{"compound": "gaseous Ge(allyl)Cl3", "system": "name: (allyl)trichlorogermane", "method": "binary-encounter-Bethe (BEB) theory on G0W0 levels//ωB97X-D3(BJ)", "remark": "not checked against measurements", "total electron-impact ionization cross section Q_ion(12 eV) [Å²]": 0.308, "total electron-impact ionization cross section Q_ion(15 eV) [Å²]": 2.71, "total electron-impact ionization cross section Q_ion(20 eV) [Å²]": 7.69, "total electron-impact ionization cross section Q_ion(30 eV) [Å²]": 14.6, "total electron-impact ionization cross section Q_ion(50 eV) [Å²]": 20.0, "total electron-impact ionization cross section Q_ion(70 eV) [Å²]": 20.8}
{"compound": "α-AlF3 (01-12) surface with one additional AlF3 unit on it", "system": "ligand transfer F* + Al(CH3)3 → CH3* + AlF(CH3)2, which hands CH3 to the added Al atom (originally bonded to 5 F; already with 2 CH3 in place of as many F), 1.92 nm² cell", "method": "rev-vdW-DF2//r2SCAN+rVV10", "remark": "not checked against measurements; other bonds change too", "reaction energy before product desorption, relative to the separated reactants [eV]": -0.92}
{"compound": "splitting of chemisorbed Rh(CH2CHCHCH2) into a rhodium adatom and adsorbed CH2CHCHCH2 on Rh(100)", "method": "RPBE//rev-vdW-DF2", "activation barrier relative to the adsorbed reactant [eV]": 0.46}
{"compound": "cubic Y2O3", "space_group": "Ia-3", "system": "interstitial H, net spin 1 μB at charge 0 and 0 μB at charge -1, in a metastable form at charge 0", "method": "DD-r2SCAN", "remark": "one charge is never the lowest (negative U); the host also self-traps holes; such values missed their lab check", "vertical emission energy for recombination of a valence band hole with the defect in charge state -1 [eV]": 1.08, "vertical optical transition energy for hole ionization at q = 0 [eV]": 4.11}
{"compound": "Zr[N(CH3)2]4 adsorbed on the clean (100) surface of Cu", "system": "coverage 0.99 per nm², intact", "method": "r2SCAN+rVV10", "remark": "this method missed its lab check", "ΔE_ads (negative means binding) [eV]": -2.41}
{"compound": "freestanding Hf0.5Zr0.5O2 membrane with (101) faces and 6 cation layers, derived from the tetragonal P42/nmc polymorph", "system": "indexed on a 3.6 × 3.6 × 5.2 Å cell, Hf and Zr in alternate planes, bare, doped with 1 N for O and 1 F for O per 45 Å² cell, dopants in the outermost cation layer", "method": "r2SCAN+rVV10", "remark": "not checked against measurements; the doped film is only metastable", "solution energy of nitrogen for host + HF + NH3 → N-doped host + H2O [eV per N]": 1.084, "doping-induced change in the vacuum level difference (dopant-side surface minus opposite surface) [eV]": -0.24}
{"compound": "the gas-phase abstraction Ta(CH3O)5 + H → Ta(CH3O)4(HCHO) + H2", "method": "ωB97M-V//ωB97X-D3(BJ)", "remark": "this method missed its lab check on transition metals' reaction enthalpies", "enthalpy of reaction at 298 K [kJ mol⁻¹]": -40.4, "ΔG of reaction at 100 °C and 1 bar [kJ mol⁻¹]": -49.3, "ΔG of reaction at 200 °C and 1 bar [kJ mol⁻¹]": -51.9, "ΔG of reaction at 300 °C and 1 bar [kJ mol⁻¹]": -54.7, "ΔG of reaction at 400 °C and 1 bar [kJ mol⁻¹]": -57.5}
{"compound": "layered hexagonal (held flat) AlN with Y on 16.7% of the cation sites, with the dopants filling whole columns along c", "system": "stress-free, Al40Y8N48 cell", "method": "DFT (PBEsol)", "remark": "not checked against measurements", "a-axis length [Å]": 3.387, "cell parameter c [Å]": 4.436}
{"compound": "hexagonal WC", "space_group": "P-6m2", "system": "titanium at an interstitial site", "method": "PBEsol on r2SCAN geometries", "remark": "not checked against measurements", "Ti defect formation energy (reference: elemental bulk Ti) [eV]": 9.19}
{"compound": "amorphous multicomponent oxide with In, Ga and Zn cations in a mole ratio of 1:1:2", "system": "Ga atom (bonded to 4 O; 2.37 Å from the defect) at interstitial H (charge -1; as a hydroxyl; nearest metals Ga at 2.3 Å, Ga at 2.4 Å, In at 2.8 Å, In at 2.8 Å and Zn at 2.9 Å)", "method": "HSE06 on r2SCAN geometries", "remark": "such values missed their lab check; a learned potential made the glass; it may ionize in a larger cell; metals trap two of the electrons, and in HSE06 such forms are almost never as stable as charge +1; includes a lasting rearrangement of the glass; the sign means little, as η is near 1", "C_Q(⁷¹Ga) [MHz]": -12.0}
{"compound": "Cl/Si0.5Ge0.5(100)-(2×1) at a coverage of 1 Cl per dimer atom", "system": "one impact of a neutral 25 eV Ar atom, incident along the normal, aimed at a point 0.1 Å from the highest Si atom, on a line that passes 0.64 Å from Cl 1.9 Å above the top and 0.10 Å from Si at the top, slab at 0 K, depths below the host's highest atom, negative above it", "method": "r2SCAN molecular dynamics", "remark": "one trajectory, not a mean", "E_k(projectile) at t = 43.1 fs [eV]": 4.38, "E_k(projectile) at t = 60.6 fs [eV]": 1.30, "E_k(projectile) at t = 129.9 fs [eV]": 0.57, "E_k(projectile) at t = 255.3 fs [eV]": 0.22, "E_k(projectile) at t = 381.3 fs [eV]": 0.23, "E_k(projectile) at t = 465.3 fs [eV]": 0.34}
{"compound": "surface-hydroxylated (0001) α-Al2O3 (areal density of bridging OH = 15.3 nm⁻²)", "system": "C atom (bonded to 3 H and Al; C-Al 2.03 Å) of intact adsorbed Al2Me6, coverage 0.73 per nm²", "method": "r2SCAN+rVV10", "remark": "partly dissociated, with a bond stretched by over 18%", "C-H bond length (min) [Å]": 1.09, "longest C-H bond distance [Å]": 1.10, "height relative to the topmost heavy atom of the surface before adsorption [Å]": 2.8}
{"compound": "the aqueous oxidation of the Ge-Si bond of GeH2-Si on an edge of a ten-atom cage cut from silicon and capped with H, as on a (100) face, with Si elsewhere (a cluster model of SiGe) by H2O2", "system": "3 further explicit waters, etchant at 1 mol/L, multistep oxidation", "method": "ωB97M-V/C-PCM//B3LYP-D4", "remark": "this method missed its lab check; ωB97M-V's barriers for Ge and SiGe are far above those from measured etch rates", "ΔG‡(25 °C, largest rise from reactants or any earlier minimum) [kJ mol⁻¹]": 143.8, "log10(k_Eyring/s⁻¹) per bond at 25 °C with 1 mol/L etchant": -12.4}
{"compound": "cassiterite (SnO2)", "system": "aluminum-for-tin substitution neighboring a fluorine-for-oxygen substitution, charge +1, spin 1/2, about Cs symmetry", "method": "DD-PBE0 on HSE06 geometries", "summed spin population Σρ(Al) [electrons]": -0.01, "summed spin population Σρ(F) [electrons]": 0.00, "summed spin population Σρ(O) [electrons]": 1.02, "summed spin population Σρ(Sn) [electrons]": -0.01}
{"compound": "amorphous InGaZnO4 with 6.9 OH/nm²", "system": "band of the O-H stretch of hydrogen-bonded OH bonded to Ga and In (one mode per cell) at the reacting site before the step O-ZrCl3* + H2O → O-ZrCl2(OH)* + HCl (earlier: ZrCl4 binds at O-H and loses Cl as HCl), 1.2 nm² cell", "method": "rev-vdW-DF2", "remark": "not checked against measurements; one small patch, and a learned potential made the glass; other bonds also changed, which the equation doesn't show", "surface-normal component of the infrared intensity per cell [km/mol]": 9.8}
{"compound": "orthorhombic IrSi", "space_group": "Pnma", "system": "sodium diffusing by the vacancy mechanism, on Si's site, paired with a vacancy of Si, axes b < a < c", "method": "optB86b-vdW on r2SCAN geometries", "remark": "the same calculation in r2SCAN missed its lab check; may not be converged with the cell's size; an upper bound", "activation energy of diffusion at a fixed vacancy concentration [eV]": 0.82}